DFT results

Al10Mn2U (Cmcm)
functional: r2SCAN
volume: 16 A^3/atom

YZn12 (I4/mmm)
functional: r2SCAN
4d-projected electron count per Y site in the occupied bands: 3.2
occupied Y 4d band center relative to the Fermi level: -2.20 eV
3d-projected electron count per Zn site in the occupied bands: 10
occupied Zn 3d band center relative to the Fermi level: -7.85 eV

ZnAu6Cu5 (P2/m)
functional: r2SCAN
ε_2 at 0.5 eV excluding the intraband (Drude) term: 19
ε_2 at 0.75 eV excluding the intraband (Drude) term: 12
ε_2 at 1 eV excluding the intraband (Drude) term: 6.1
ε_2 at 1.25 eV excluding the intraband (Drude) term: 2.9
ε_2 at 1.5 eV excluding the intraband (Drude) term: 2.0
ε_2 at 2 eV excluding the intraband (Drude) term: 4.9

Pt (I4/mmm)
functional: r2SCAN
abs. cross section per particle volume (small sphere in water, 400–700 nm): 11 μm²/μm³
abs. cross section per particle volume (small sphere in water, 700–1350 nm): 1.4 μm²/μm³

Al2Mg15La2 (R-3m)
functional: r2SCAN
energy width ΔE of the hyperbolic window: 0.00 eV
mean imaginary part of the interband dielectric function from 800 to 2500 nm: 63

Ti2RbBr8 (P-1)
functional: HSE06
calculated lowest direct bandgap: 0.45 eV

C12H12NaO12Yb (C2221)
functional: r2SCAN+rVV10
calculated density: 2.41 g/cm^3

Y3LaB24 (Cmmm)
functional: r2SCAN
CIE 1976 lightness: 45
CIELAB a* (+ red, − green): -4
CIE b*: -22
chroma C*: 22